DFT results

## O_i in a-In-Ga-O (In:Ga = 1:1), site whose q = 0 optimized structure is a peroxide, cation distances 2.00 Å (Ga) and 2.16 Å (In) for one O, 2.22, 2.34 and 2.53 Å (all In) for the other, n-type limit with E_F at the CBM, ½O2 reservoir
HSE06 results
remark: a learned potential made the glass; not checked against measurements, and a related check on crystals missed; one site in one model; includes a lasting rearrangement of the glass
charged-state formation energy (q = -2): -1.36 eV

## the reaction Ni(iPr-amd)2* + H* → Ni(iPr-amd)* + HiPr-amd* on Al-terminated NiAl(100), HiPr-amd: N,N'-diisopropylacetamidine, iPr-amd: N,N'-diisopropylacetamidinate
RPBE//rev-vdW-DF2 results
remark: an adsorbed state has a lower form, perhaps behind a barrier; the path may rise further; a lower minimum lies just before the saddle; only an estimate, as no saddle converged
activation energy relative to the separately adsorbed reactants: 1.19 eV

## layered hexagonal phase of ZnS with a cadmium cation fraction of 4.17%, constrained to stay flat, zero external stress, random alloy modelled by one Zn46Cd2S48 SQS
r2SCAN+rVV10 results
remark: not checked against measurements
a lattice parameter: 3.956 Å
c lattice parameter: 5.809 Å

## amorphous Al2O3 on amorphous InGaZnO4, O atom (bonded to 3 Al at 1.78 to 1.89 Å; 2.9 Å from the defect's centre; 5.3 Å into the amorphous Al2O3 from the other interface) at an O vacancy with added Cl (charge +1; 5.2 Å into the amorphous Al2O3 from the interface) in a stack
HSE06 results
remark: one small model of the interface
O IAO charge (ground state): -0.88 e

## the reaction SiClF3* → SiF3* + Cl* on Co/Si-terminated CoSi2(110)
RPBE//rev-vdW-DF2 results
remark: not checked against measurements
reaction energy with each species adsorbed separately: -0.44 eV

## TaN (P-62m, No. 189), diffusion of interstitial lithium
RPBE on r2SCAN geometries results
remark: not checked against measurements; may not be converged with the cell's size
solution energy at the highest saddle point, relative to bulk Li: 5.71 eV

## amorphous InGaO_x (In/Ga = 2/1), O atom (neighbours In at 2.06 Å (which has 6 O), In at 2.11 Å (5 O), In at 2.13 Å (7 O)), no defects, quench #3
r2SCAN ΔSCF results
remark: not checked against measurements; a learned potential made the glass
E_B(O 1s) − ⟨E_B(O 1s, defect-free film)⟩: -0.69 eV

## clean Cu(100) surface, Si atom (in ClH2Si; bonded to 2 H and Cl, and to 2 Cu of the surface) of reacted SiH2Cl2 (split into ClH2Si (on Cu) and Cl (on Cu)), adsorbed at an areal density of 0.99/nm²
r2SCAN on r2SCAN+rVV10 geometries results
remark: other products may be lower
ground-state QTAIM charge of Si: 1.78 e
Bader charge on core-ionised Si, counting the hole's positive charge: 0.84 e
gain in QTAIM electron population of the adsorbate due to the core hole (exaggerates the charge transfer): 1.04

## a-InGaZnO (In:Ga:Zn = 5:1:3), In atom (bonded to 6 O at 2.14 to 2.46 Å), no defects, quench #5
LAK on r2SCAN geometries results
remark: such values missed their lab check, which had only other elements; a learned potential made the glass
C_Q (e²qQ/h) of ¹¹⁵In: 143 MHz

## m-HfO2, interstitial molybdenum atom
DD-RSH-CAM results
nearest-neighbour Mo–O distance, charge state -1: 2.11 Å
nearest-neighbour Mo–O distance, charge state -2: 2.15 Å

## reaction AlH2(EtCp)* → AlH2* + (EtCp)* on Al/Co-terminated CoAl(110)
RPBE//rev-vdW-DF2 results
remark: an adsorbate's ring lies on the surface, and has nearly left its metal; the saddle has no imaginary mode on a rigid slab; may include the slab's own magnetism
barrier height from the adsorbed reactant to the transition state: 0.35 eV

## amorphous-phase In2O3, In atom (bonded to 5 O at 2.10 to 2.20 Å), no defects, quench #7
r2SCAN with semicore states results
remark: such values missed their lab check, which had only other elements; a learned potential made the glass
C_Q (e²qQ/h) of ¹¹⁵In: 162 MHz

## decomposition of SiH3CH3* to SiH2CH3* + H* over silicon-terminated Mo3Si(110) with preadsorbed iodine (5.9 atoms/nm²), supercell area of 1.35 nm²
r2SCAN+rVV10//rev-vdW-DF2 results
remark: the same calculation in rev-vdW-DF2 missed its lab check on clean surfaces' barriers; the layer rearranges into a higher form than its reference, and a lower one may exist; getting through the layer probably has a higher barrier; it binds differently on the clean surface
change in apparent activation energy relative to the clean surface, both measured from the gas phase: 1.42 eV

## alpha-Al2O3, interstitial tungsten atom, charge +2, spin 1, about S6 symmetry, nucleus: O with 4 Al at 1.86 to 1.97 Å, 4.26 Å from the atom with the most spin, mean of 6 alike
PBEsol on HSE06 geometries results
isotropic hyperfine interaction with the oxygen-17 nucleus: -0.73 MHz
anisotropic part b of the ¹⁷O hyperfine interaction (A∥ = a_iso + 2b): -0.27 MHz
¹⁷O quadrupole coupling constant: 2.08 MHz
Voronoi spin population of the atom: 0.002 electrons

## Si dangling bond (backed by two O and one Si) with added NH2 near the interface of SiO2 on Si0.75Ge0.25(110) strained to Si, d_int = 1.4 Å (in a-SiO2, from interface #1)
r²SCAN results
remark: one site in one model; this method missed its lab check
N-H bond length, charge state 0: 1.011 Å
harmonic N-H stretch frequency at charge 0: 3565 cm⁻¹
anharmonically corrected N-H stretching frequency, q = 0: 3419 cm⁻¹
harmonic ω(N-D) at charge state 0: 2605 cm⁻¹
anharmonically corrected N-D stretch wavenumber for charge state 0: 2527 cm⁻¹

## low quartz (SiO2), defect pair of a silicon monovacancy and an interstitial hydrogen atom, total spin moment of 0 μB in the -1 charge state and 1 μB in the -2 charge state
r²SCAN results
remark: a lower electronic state was found; one charge is never the lowest (negative U); one vibration describes it poorly; from an extrapolated curve; such values missed their lab check
Huang–Rhys factor for lattice relaxation after the charge-state change -1 → -2, evaluated in charge state -2: 140

## F on O's site in amorphous InGaZnO4, at an O site originally bonded to Zn at 1.91 Å, In at 2.16 Å, In at 2.16 Å, In at 2.29 Å
HSE06 (relaxed in HSE06) results
remark: a learned potential made the glass; not checked against measurements; one site in one model
Fermi level, counted upwards from the conduction band minimum, at which the ion takes two electrons and parts into a neutral O vacancy and a distant ion (charge +1): 0.68 eV

## Si–Si bond of the Si cluster SiHF2–SiH3 oxidized by aqueous H2O2 in the presence of F⁻, 3 extra waters included explicitly, relative to the preassociated etchant at 1 M, multistep oxidation path
LC-ωPBE-D3(BJ)/SMD//B3LYP-D4 results
remark: this method missed its lab check
Gibbs free energy barrier at 25 °C (largest rise from the reactants or any preceding minimum, including off-path minima): 77.3 kJ/mol
log10 of the Eyring rate constant per bond (s⁻¹) at 25 °C and 1 M preassociated etchant: -0.7

## (110)-oriented silicon with hydrogen surface termination outside the reaction site, band of the Ge-H stretch of GeH bonded to Ge and two Si (one mode per cell) at the reacting site after the step SiH3CH3(g) → SiH2CH3* + H* (at two bonded surface atoms (bare Ge and bare Ge)), 1.3 nm² surface cell
r2SCAN+rVV10 results
remark: the product may have lower forms
bond length averaged over the stretching bonds: 1.544 Å
Cartesian force constant of the bonded pair projected onto the bond axis: 14.6 eV/Å²

## a shorted capacitor of polar (Pca21) ZrO2 (001) between W(110) electrodes, 8 cation planes thick, bcc W strained to fit the film, abrupt single-domain model, polarization counted from cubic fluorite, with 1/2 O added for each outermost cation at its top interface, polarized away from the top interface, planes counted from the interface that the polarization points away from
r2SCAN+rVV10 results
remark: not checked against measurements
out-of-plane polar off-centering of cations relative to anions in cation plane 1: 0.30 Å
out-of-plane polar off-centering of cations relative to anions in cation plane 2: 0.29 Å
out-of-plane polar off-centering of cations relative to anions in cation plane 3: 0.31 Å
out-of-plane polar off-centering of cations relative to anions in cation plane 4: 0.31 Å
out-of-plane polar off-centering of cations relative to anions in cation plane 5: 0.31 Å
out-of-plane polar off-centering of cations relative to anions in cation plane 6: 0.32 Å

## C-type Y2O3, titanium substituting for yttrium, Y site with O coordination number 6 and average bond distance 2.28 Å, supercell moment 0 μB for charge +1, 1 μB for charge 0
HISS results
remark: such values missed their lab check
emission FWHM at 0 K for electron capture in charge state +1: 0.69 eV

## reaction Ni(acac)2* → Ni(CH3C(O)CHC(CH2)O)(acac)* + H* on Ni/Si-terminated NiSi(111) precovered with 2.6 N(CH3)2 per nm², 1.54 nm² cell, acac: acetylacetonate
optB88-vdW//rev-vdW-DF2 results
remark: the same calculation in rev-vdW-DF2 missed its lab check on clean surfaces' barriers; a lower path, on which other bonds change too, may exist; only an estimate, as no saddle converged
transition-state energy relative to the gas-phase reactant: 0.38 eV

## gas-phase adduct of RhCl(CO)2 with HF preceding oxidative addition to form RhHClF(CO)2, singlet state
ωB97X-D3(BJ) results
relative entropy at 298 K and 1 bar (vs. separated reactants): -140.7 J/(mol K)
r(Cl–H) for the extra bond linking the two reactants: 1.98 Å
Mayer bond order of the additional Cl–H bond between the two reactants: 0.19
Hirshfeld group charge Q of the atoms originating from the first reactant: -0.03 e

## Mo2C (Pbcn), interstitial O, another low site, O next to 4 Mo and 3 C, 1.54 Å from the nearest ideal Mo site
r²SCAN results
remark: not checked against measurements; the lowest interstitial has a host atom off its site, which may take a high barrier to reach
relative energy above the r2SCAN lowest-energy site, where O has 4 Mo nearest neighbors and host C atoms are relaxed off their lattice sites, no ZPE: 0.11 eV